{"compound": "ordered TiIn0.8Ga0.2 (1 1 0) surface", "space_group": "#123", "system": "8.3 Å film", "method": "HSE06", "work function [eV]": 4.17}
{"compound": "CrTa3 (1 1 0) surface", "space_group": "#123", "system": "4.5 Å film", "method": "r2SCAN", "work function [eV]": 4.59}
{"compound": "Co2YSi2 (1 0 0) surface", "space_group": "#139", "system": "11.5 Å film", "method": "PBEsol", "work function [eV]": 4.27}
{"compound": "GaZn3Pt4 (1 0 0) surface", "space_group": "#139", "system": "6.0 Å film", "method": "r2SCAN", "work function [eV]": 4.70}
{"compound": "In4Cu (0 0 1) surface", "space_group": "#125", "system": "17.3 Å film", "method": "SG4", "work function [eV]": 3.78}
{"compound": "Sc2As", "space_group": "P4/nmm", "system": "(001) surface, 22.3 Å film", "method": "r²SCAN+D3(BJ)-ATM", "work function [eV]": 2.49}
{"compound": "ordered BaPd3Ga0.5Al0.5 (11-20) surface", "space_group": "#148", "system": "6.6 Å film", "method": "HSE06", "work function [eV]": 3.54}
{"compound": "fergusonite samarium orthoniobate (0 1 0) surface", "system": "5.5 Å film", "method": "PBEsol", "work function [eV]": 6.48}
{"compound": "W5Ir4Ni", "space_group": "P4/mmm", "system": "(110) surface, 3.9 Å film", "method": "PBEsol", "work function [eV]": 4.62}
{"compound": "AgNiMg2 (1 1 0) surface", "space_group": "#225", "system": "6.7 Å film", "method": "HSE06", "work function [eV]": 4.00}
{"compound": "Mg6AuGa", "space_group": "I4/mmm", "system": "(100) surface, 7.4 Å film", "method": "AM05", "work function [eV]": 3.43}
{"compound": "VHfO4", "system": "thin film exposing the (001) face, about 10 Å thick ({110} on the underlying tetragonal axes)", "method": "PBEsol", "work function [eV]": 6.94}